Calculations on monoclinic Nd$_5$SiTe$_5$ [C2/m] with DFT (r2SCAN) yield a D$_{calc}$ of 6.13 g/cc, a decomposition energy (negative if stable) of 6 meV/atom and an electronic DOS g(E$_F$) of 0.24 per eV per atom.